r2SCAN+D3(BJ)-ATM run on (001) Al2O3 surface (P21/c), 5.0 Å thin film finished: ionization energy = 7.21 eV